Crystal & Space group & System & Theory & Remark & Result & experiment \\
\hline
rutile-type SiO$_{2}$(100) & - & 8.4 Å film & RPBE & - & surface energy 0.89 J/m2 & SiO2 (amorphous): mean surface energy 0.26 J/m² (296 K, total surface energy (enthalpy), heat of solution) \\
Mo$_{2}$SeTe$_{3}$ & P2$_{1}$/m & 2D slab, 1 layer & PBEsol & doubtful & electron affinity (EA) 3.99 eV & - \\